DFT results

1. ordered Cd0.5Hg0.5S(11-20) surface (space group R3m, no. 160), 4.1 Å film: SCAN ionization potential 6.0 eV
2. GeBi2Sb2Te7 (space group P-3m1, no. 164), neutral Te interstitial, 36-atom cell, from the pure elements: r2SCAN+rVV10 (remark: doubtful) formation energy 1.6 eV
3. Y3Pd2(100) surface (space group P4/mbm, no. 127), 7.7 Å film: optB88-vdW (remark: doubtful: it includes the strain energy of another functional's geometry) surface energy 1.4 J/m2
4. YScSb2, slab model of the (001) surface, about 8 Å thick ({110} on the underlying cubic axes), with Bi for the outermost Sb: HSEsol (remark: doubtful: this k-mesh is coarse for a metal) E_vac − EF 4.0 eV
5. Co8Pt3(100) surface (space group C2/m, no. 12), 3.9 Å film: r2SCAN+rVV10 net magnetic moment μ 1.6 μB/atom
6. IrCuAl2 (space group Cmme, no. 67), Ga incorporated on the Al sublattice (14-fold site), 1 in 24: r2SCAN meta-GGA ΔE_sub 0.8 eV
7. FeSi-type PdAl, W incorporated on the Pd sublattice, 1 in 16: DFT (PBEsol) ΔE_sub 3.5 eV
8. alpha-NbPd3, Ta incorporated on the Nb sublattice, 1 in 9: DFT-LDA (remark: doubtful: it includes the strain energy of another functional's geometry) ΔE_sub -0.3 eV